Within DFT-r2SCAN, an O atom (bonded to 1 In, 1 Ga and 1 Zn; 2.28 Å from the defect) at interstitial H (charge -1; as a hydroxyl; nearest metals Zn at 2.4 Å, Zn at 2.4 Å, Ga at 2.5 Å, In at 2.9 Å and Ga at 2.9 Å) in a-InGaZnO$_{4}$ at a low density of 5.53 g/cm³ (remark: not checked against measurements; a learned potential made the glass; metals trap two of the electrons, and in HSE06 such forms are almost never as stable as charge +1; includes a lasting rearrangement of the glass; without the cell's charged background, about 0.2 eV higher per unit of positive charge; with the core hole its sign may differ) is found to have an initial-state O 1s binding-energy shift (relative to its element's mean in the defect-free film) of -0.05 eV and an initial-state O 1s binding-energy shift (relative to the same atom without the defect) of 0.21 eV.
Within DFT-r2SCAN, an O atom (bonded to 1 In and 2 Ga; 3.20 Å from the defect) at an O vacancy holding two H (charge 0; as two H on metals; the missing O was bonded to 1 In and 2 Ga; nearest metals Ga at 1.9 Å, Ga at 2.0 Å, In at 2.2 Å, In at 3.5 Å and Ga at 3.7 Å) in a-In-Ga-O (cation ratio In:Ga = 1:1) (remark: not checked against measurements; a learned potential made the glass; with the core hole its sign may differ) is found to have an initial-state O 1s binding-energy shift (relative to its element's mean in the defect-free film) of 0.01 eV and an initial-state O 1s binding-energy shift (relative to the same atom without the defect) of -0.01 eV.